C32H26Mn2N4O10 (P-1) | HSE06 hybrid DFT | calculated bandgap energy 2.57 eV
Y3VB7 (Cmcm, No. 63) | r2SCAN meta-GGA | calculated bandgap energy 0.00 eV
SrTi(AsO4)2 (C2/m, No. 12) | HSE06 hybrid DFT | calculated bandgap energy 4.16 eV
Na3Rh2USe6 (C2/m, No. 12) | HSE06 hybrid DFT | calculated bandgap energy 0.42 eV
K3Ac2PuO6 (C2/m, No. 12) | HSE06 hybrid DFT | calculated bandgap energy 2.37 eV
PuCl3 (P6_3/m, No. 176) | HSE06 hybrid DFT | calculated bandgap energy 3.20 eV
Cu4TiTe4 (I-42m, No. 121) | HSE06 hybrid DFT | calculated bandgap energy 1.57 eV
RbCdAsCl6 (P312, No. 149) | HSE06 hybrid DFT | calculated bandgap energy 4.47 eV
PbCuScSe2S (Cmcm, No. 63) | HSE06 hybrid DFT | calculated bandgap energy 2.05 eV
Mg6RhIn2 (P-62m, No. 189) | r2SCAN meta-GGA | calculated bandgap energy 0.00 eV
Mg3Fe3(AsO4)4 (P2_1/c, No. 14) | HSE06 hybrid DFT | calculated bandgap energy 2.81 eV
Fe2OBr3 (C2/m, No. 12) | HSE06 hybrid DFT | calculated bandgap energy 1.72 eV